DFT results

With PBEsol, quasi-harmonic to first order, we obtain for Al₉Si in P4/m a mean linear thermal expansion at 300 K by PBEsol of 22.9 10⁻⁶/K, a mean Grüneisen parameter at 300 K by PBEsol of 2.28 and a thermal pressure coefficient at 300 K by PBEsol of 5.47 MPa/K.
Calculations on CdSnSb2 in P-4m2 with PBEsol, quasi-harmonic to first order yield a mean linear thermal expansion at 300 K by PBEsol of 5.5 10⁻⁶/K, a mean linear thermal expansion from 300 to 1000 K by PBEsol of 5.9 10⁻⁶/K, a mean Grüneisen parameter at 300 K by PBEsol of 0.59 and a thermal pressure coefficient at 300 K by PBEsol of 0.69 MPa/K.
Calculations on Sc₃B₂N₃ in Cmmm with PBEsol, quasi-harmonic to first order yield a mean linear thermal expansion at 300 K by PBEsol of 7.4 10⁻⁶/K, a mean linear thermal expansion from 300 to 1000 K by PBEsol of 9.2 10⁻⁶/K, a mean Grüneisen parameter at 300 K by PBEsol of 1.59 and a thermal pressure coefficient at 300 K by PBEsol of 4.51 MPa/K.
Calculations on Zr₅PdBi₃ in P6₃/mcm with PBEsol, quasi-harmonic to first order yield a mean linear thermal expansion at 300 K by PBEsol of 10.8 10⁻⁶/K, a mean linear thermal expansion from 300 to 1000 K by PBEsol of 11.3 10⁻⁶/K, a mean Grüneisen parameter at 300 K by PBEsol of 1.97 and a thermal pressure coefficient at 300 K by PBEsol of 3.69 MPa/K.